Computed values

- TaAl2SbO8 (Imm2): r²SCAN+rVV10 magnetic moment per atom 0.00 μB per atom
- CuPt5 (I4/mmm): r²SCAN magnetic moment per atom 0.00 μB per atom
- AgCa2AsSe (P-6m2): r²SCAN magnetic moment per atom 0.00 μB per atom
- Ta2CSeS (P63mc): r²SCAN+rVV10 magnetic moment per atom 0.00 μB per atom